First-principles data

Calculations on V5GaB2 (I4/mcm) with SCAN+rVV10 yield an electronic DOS in a window of about ±0.4 eV centered on the Fermi energy of 0.569 states/eV per atom.

Calculations on the SrCaNiZn (11-20) surface (R3m, rhombohedral) (slab thickness = 4.2 Å) with r2SCAN meta-GGA yield an E_vac − E_F of 2.68 eV.

With vdW-DF3-opt1, we obtain for BaBePH (P3m1, trigonal) a computed bandgap of 1.43 eV.

Calculations on the MnNi2 (101) surface (I41/amd, tetragonal) (slab thickness = 10.4 Å) with DFT (PBEsol) yield a surface energy per unit area of 2.63 J m-2.